Crystal & System & Functional & Remark & Result \\
\hline
amorphous oxide of In and Ga in the atomic ratio 1:5 & O atom (of a hydroxyl; neighbours Ga at 1.92 Å (which has 5 O), In at 2.12 Å (5 O); H at 0.968 Å; 0.97 Å from the defect) at an O vacancy holding two H (charge +2; as one H on metal and a hydroxyl; the missing O was bonded to 3 Ga; nearest metals Ga at 1.9 Å, Ga at 1.9 Å, Ga at 3.1 Å, Ga at 3.8 Å and Ga at 3.9 Å) & DFT-r2SCAN & such values missed their lab check; a learned potential made the glass; the sign means little, as η is near 1 & ¹⁷O quadrupolar coupling constant C_Q -5.88 MHz; electric-field-gradient (EFG) asymmetry η 0.93 \\
amorphous oxide of In and Zn in the atomic ratio 1:3 & O atom (bonded to 1 In and 3 Zn at 1.93 to 2.13 Å), defect-free, quenched sample 5 & LAK on r²SCAN geometries & such values missed their lab check; a learned potential made the glass & ¹⁷O quadrupolar coupling constant C_Q 1.51 MHz \\